Computed values

PBEsol predicts that a neutral Rh vacancy (site 1 of 3) in Ti4Rh5Cu in P4/mmm (40-atom cell, from the pure elements) has a defect formation enthalpy ΔHf of 2.14 eV.

r²SCAN gives a neutral titanium monovacancy (site 3 of 4) in PdRu₃Ti₈ in P4/mmm, no. 123 (48-atom simulation cell, with respect to the elemental phases) a defect formation enthalpy ΔHf of 3.60 eV.

rev-vdW-DF2 predicts that a neutral carbon-on-boron antisite (next to 2 B and 1 C) in LuB₂C in Pbam, no. 55 (32-atom simulation cell, with respect to the elemental phases) (remark: doubtful: it includes the strain energy of another functional's geometry) has a defect formation enthalpy ΔHf of 1.20 eV.

r²SCAN+SOC gives a neutral bismuth monovacancy (9-fold site) in Bi₃Ca₄Ba₂F₂ in I4/mmm, no. 139 (33-atom simulation cell, with respect to the elemental phases) (remark: doubtful: it includes the strain energy of another functional's geometry) a defect formation enthalpy ΔHf of 4.11 eV.